Within HSE06 hybrid DFT, an Al atom occupying a Hg lattice site (AlHg) (site 2 of 2) in ordered Cd0.25Hg0.75Te (P-4m2, tetragonal) (sublattice concentration 1/12) is found to have a theoretical widest gap near the Fermi level of 0.339 eV and a theoretical gap between filled and empty levels of 0.000 eV.

Within r2SCAN meta-GGA, the (100) CdNaK2F6 surface (I4/m, tetragonal) (thickness t = 12.0 Å) is found to have a mean distance to the nearest neighbour of 2.224 Å, a distance between the film's outermost nuclei of 11.10 Å and a shortest distance between two atoms of 2.048 Å.

A Ge atom occupying a C lattice site (GeC) (next to 3 Mo and 1 Ta) in MoTaSiC3 (P3m1, trigonal) (sublattice concentration 1/12) was studied in DFT (PBEsol), where its substitution energy equals 0.6 eV.

Within HSE06 hybrid DFT, SnZn2SeS3 (Cm, monoclinic) is found to have a theoretical band gap of 2.1 eV.

Within HISS, the (100) AuZr8 surface (I4/mmm, tetragonal) (thickness t = 14.3 Å) is found to have a work function of 3.4 eV.

The (010) surface of Li2O (Pnma) (9.3 Å film) was studied in r²SCAN+rVV10, where its ionization potential equals 4.1 eV.

Within r2SCAN meta-GGA, a neutral Se vacancy (VSe) (site 1 of 2) in ordered PbS0.25Se0.75 (P4/mmm, tetragonal) (supercell of 32 atoms) is found to have a theoretical gap between filled and empty levels of 0.000 eV.

A Hf atom occupying a Cu lattice site (HfCu) in chalcopyrite CuBSe2 (sublattice concentration 1/8) was studied in vdW-DF2 (remark: doubtful: it includes the strain energy of another functional's geometry), where its substitution energy equals 2.6 eV.